At the r2SCAN level, Fe2Pd6Cu (Fmmm) shows a G-modulus of 55.9 GPa, an E of 152 GPa, a Poisson's ratio of 0.36, a density of 10.6 g cm⁻³, an inverse volume compressibility of 176 GPa and an AU of 1.5.

According to r2SCAN+U, CrBiCa2O6 (Cmc2_1, No. 36) has a G-modulus of 33.1 GPa, an E of 86.3 GPa, a Poisson's ratio of 0.30, a density of 5.00 g cm⁻³, an inverse volume compressibility of 68.5 GPa and an AU of 1.1.

According to r2SCAN+rVV10, C18H26CuN4O4 (P-1, No. 2) has a G-modulus of 6.0 GPa, an E of 15.7 GPa, a Poisson's ratio of 0.31, a density of 1.55 g cm⁻³, an inverse volume compressibility of 12.4 GPa and an AU of 6.7.

At the r2SCAN level, BaMg9In3 (C2/m) shows a G-modulus of 26.3 GPa, an E of 64.5 GPa, a Poisson's ratio of 0.23, a density of 3.59 g cm⁻³, an inverse volume compressibility of 39.2 GPa and an AU of 0.17.

According to r2SCAN+rVV10, Ba2CuGe (R3m) has a G-modulus of 7.0 GPa, an E of 18.2 GPa, a Poisson's ratio of 0.31, a density of 4.55 g cm⁻³, an inverse volume compressibility of 15.4 GPa and an AU of 13.

According to r2SCAN, CaNiSi2 (Cmcm) has a G-modulus of 59.0 GPa, an E of 148 GPa, a Poisson's ratio of 0.26, a density of 3.86 g cm⁻³, an inverse volume compressibility of 100 GPa and an AU of 0.31.

At the r2SCAN+U level, Ba4Nb3VO12 (Im-3m) shows a G-modulus of 98.0 GPa, an E of 244 GPa, a Poisson's ratio of 0.24, a density of 6.50 g cm⁻³, an inverse volume compressibility of 159 GPa and an AU of 0.02.

According to r2SCAN, antiferroelectric KCN has a G-modulus of 6.1 GPa, an E of 16.4 GPa, a Poisson's ratio of 0.34, a density of 1.60 g cm⁻³, an inverse volume compressibility of 17.0 GPa and an AU of 2.4. Experiment gives KCN (Fm-3m) a density of 1520 kg/m³ (289 K). Experiment gives KCN (NaCl type, Fm-3m) a bulk modulus of 14.3 GPa.

At the r2SCAN level, HfScY2As4 (P2/m, No. 10) shows a G-modulus of 65.9 GPa, an E of 161 GPa, a Poisson's ratio of 0.22, a density of 6.57 g cm⁻³, an inverse volume compressibility of 96.7 GPa and an AU of 0.54.

At the r2SCAN level, Fe3CaSi2 (P6_3/mmc, No. 194) shows a G-modulus of 62.3 GPa, an E of 154 GPa, a Poisson's ratio of 0.23, a density of 4.65 g cm⁻³, an inverse volume compressibility of 91.8 GPa and an AU of 0.31.

According to r2SCAN+rVV10, GeS (I4/m, No. 87) has a G-modulus of 11.0 GPa, an E of 28.3 GPa, a Poisson's ratio of 0.29, a density of 3.53 g cm⁻³, an inverse volume compressibility of 20.3 GPa and an AU of 4.0. When GeS (alpha-SnS type, Pnma) is measured, the bulk modulus is 40.7 GPa. When GeS (amorphous) is measured, the density is 3.31 g/cm³ (freshly precipitated powder).

According to r2SCAN+U, ZnTi2P3O12 (R-3c, No. 167) has a G-modulus of 57.9 GPa, an E of 153 GPa, a Poisson's ratio of 0.32, a density of 3.38 g cm⁻³, an inverse volume compressibility of 143 GPa and an AU of 0.21.

According to r2SCAN, Ti10Al3Sb3 (P-62m) has a G-modulus of 61.5 GPa, an E of 158 GPa, a Poisson's ratio of 0.28, a density of 5.41 g cm⁻³, an inverse volume compressibility of 120 GPa and an AU of 0.36.

According to r2SCAN+U, InMnTeO6 (Pc, No. 7) has a G-modulus of 74.4 GPa, an E of 196 GPa, a Poisson's ratio of 0.31, a density of 6.26 g cm⁻³, an inverse volume compressibility of 170 GPa and an AU of 1.0.

At the r2SCAN+rVV10 level, CsGdHgSe3 (Cmcm) shows a G-modulus of 17.7 GPa, an E of 43.7 GPa, a Poisson's ratio of 0.24, a density of 6.45 g cm⁻³, an inverse volume compressibility of 26.2 GPa and an AU of 0.81. When it is measured, the density is 6.405 g/cm³ (orthorhombic, 153 K, calculated from X-ray cell).

At the r2SCAN level, ULa2N4 (Pbam, No. 55) shows a G-modulus of 63.5 GPa, an E of 167 GPa, a Poisson's ratio of 0.32, a density of 8.37 g cm⁻³, an inverse volume compressibility of 153 GPa and an AU of 0.65.

At the r2SCAN level, CrGa2InS6 (C2/c, No. 15) shows a G-modulus of 38.2 GPa, an E of 98.4 GPa, a Poisson's ratio of 0.29, a density of 4.07 g cm⁻³, an inverse volume compressibility of 76.9 GPa and an AU of 0.33.

At the r2SCAN level, Au7Mg12Ca2 (P-6, No. 174) shows a G-modulus of 18.9 GPa, an E of 51.4 GPa, a Poisson's ratio of 0.36, a density of 6.61 g cm⁻³, an inverse volume compressibility of 61.8 GPa and an AU of 1.1.

At the r2SCAN+rVV10 level, ordered W0.5Mo0.5S2 (P-3m1, No. 164) shows a G-modulus of 41.4 GPa, an E of 101 GPa, a Poisson's ratio of 0.22, a density of 6.24 g cm⁻³, an inverse volume compressibility of 40.9 GPa and an AU of 5.9.

According to r2SCAN, InCuTi (Cmcm, No. 63) has a G-modulus of 54.4 GPa, an E of 140 GPa, a Poisson's ratio of 0.29, a density of 7.65 g cm⁻³, an inverse volume compressibility of 110 GPa and an AU of 0.81.

At the r2SCAN level, Zr2PdGa2 (P4/mbm) shows a G-modulus of 64.6 GPa, an E of 167 GPa, a Poisson's ratio of 0.30, a density of 7.91 g cm⁻³, an inverse volume compressibility of 136 GPa and an AU of 1.4.

According to r2SCAN, Ga5Zn3Ba2 (P-4m2, No. 115) has a G-modulus of 29.6 GPa, an E of 74.8 GPa, a Poisson's ratio of 0.26, a density of 6.18 g cm⁻³, an inverse volume compressibility of 52.4 GPa and an AU of 0.27.

According to r2SCAN, PtTi5Sb2 (I4/mcm, No. 140) has a G-modulus of 66.0 GPa, an E of 170 GPa, a Poisson's ratio of 0.29, a density of 7.85 g cm⁻³, an inverse volume compressibility of 133 GPa and an AU of 0.39.

According to r2SCAN, Mg3TiTa3N8 (R-3m) has a G-modulus of 145 GPa, an E of 352 GPa, a Poisson's ratio of 0.21, a density of 7.88 g cm⁻³, an inverse volume compressibility of 199 GPa and an AU of 0.58.